DFT results

Compound & Space group & Functional & Remark & Energy of mixing from InP and InSb in the F-43m structure [meV/atom] \\
\hline
ordered InSb$_{0.75}$P$_{0.25}$ & No. 215 & PBEsol+D3(BJ) & doubtful: it includes the strain energy of another functional's geometry & 33.82 \\